{"formula": "the gas-phase dissociative electron attachment e⁻ + W(CO)5(CNMe) → W(CO)5 + CNMe⁻ (as loosely held pieces)", "case": "CNMe: methyl isocyanide", "xc": "PBE0-D3(BJ)//ωB97X-D3(BJ)", "remark": "not checked against measurements", "thermochemical threshold energy at 0 K [eV]": 2.59}